Task: estimate the HSEsol result for orthorhombic LuGeBi in Cmcm, no. 63.
Answer: density of states within about 0.2 eV of the Fermi level 0.345 states/eV per atom

Q: What does HSE06 hybrid DFT give for trigonal ordered CuS$_{0.25}$Se$_{0.25}$Te$_{0.5}$ in P3m1, No. 156 (+1% biaxial strain in the (10-10) plane)?
A: The volume is 21.3 Å³/atom.

Task: estimate the PET-OMAD-S (machine-learned potential) result for BaAu2Al3 in P6/mmm (remark: without LO-TO splitting).
Answer: top optical phonon 291 cm-1

Q: What does DFT (PBEsol) give for orthorhombic AlWMo in Fmm2, no. 42 (remark: without LO-TO splitting)?
A: The top optical phonon is 345 cm-1.

Task: estimate the r2SCAN+rVV10 result for cubic AuCo$_{7}$ in Fm$\bar{3}$m, no. 225.
Answer: volume 11.6 Å³/atom

Task: estimate the r2SCAN meta-GGA result for orthorhombic ZnNi$_{2}$La$_{2}$ in Immm, no. 71.
Answer: electron-phonon coupling constant λ 0.790 and electrons' mean free path at 300 K 2.397 nm

Q: What does DFT (PBEsol) give for Cu2SiO4 in I-42d (-0.8% biaxial strain in the (001) plane)?
A: The lowest optical phonon at the zone centre (negative if imaginary) is 96.94 cm⁻¹.

Task: estimate the HSE06 hybrid DFT result for rhombohedral RbNCO in R3m, no. 160.
Answer: calculated band gap 5.63 eV

Q: What does MACE-MPA-0 (machine-learned potential) give for trigonal Hg$_{2}$Au$_{2}$Ba$_{3}$As$_{4}$ in P$\bar{3}$m1, no. 164?
A: The bulk modulus is 48 GPa.

Task: estimate the r2SCAN meta-GGA result for tetragonal AlGa$_{2}$MgSr in I$\bar{4}$m2, no. 119.
Answer: resistivity from phonons at 300 K (in the basal plane) 11.58 μΩ cm, resistivity from phonons at 300 K (along c) 25.69 μΩ cm, electron-phonon coupling constant λ 0.248 and electrons' mean free path at 300 K 16.45 nm

Q: What does DFT-LDA give for orthorhombic Li$_{2}$Rb$_{3}$I$_{5}$ in Imm2, no. 44 (cell parameters taken from Cs$_{3}$Li$_{2}$I$_{5}$)?
A: The calculated band gap is 3.05 eV.

Task: estimate the PET-OMat-S (machine-learned potential) result for orthorhombic Al$_{5}$PAs$_{2}$Sb$_{2}$ in Imm2, no. 44.
Answer: volume 25.4 Å³/atom

Task: estimate the DFT-LDA result for ZrTe2 in R-3m (+0.5% biaxial strain in the (0001) plane) (remark: without LO-TO splitting).
Answer: top optical phonon 216 cm-1

Q: What does DFT (PBEsol) give for orthorhombic AgPt$_{2}$Y$_{2}$ in Immm, no. 71 (cell parameters taken from Y$_{2}$Pt$_{2}$Cu)?
A: The Drude plasma energy (mean over directions) is 3.596 eV and the resistivity times mean free path, ρλ (mean over directions) is 18.50 10⁻¹⁶ Ω m².

Task: estimate the PET-OMat-S (machine-learned potential) result for tetragonal AgMgRbTe$_{2}$ in I$\bar{4}$m2, no. 119.
Answer: energy of formation -0.78 eV/atom

Task: estimate the rVV10 result for triclinic SnSi$_{3}$S$_{4}$Te$_{4}$ in P1, no. 1.
Answer: volume 30.3 Å³/atom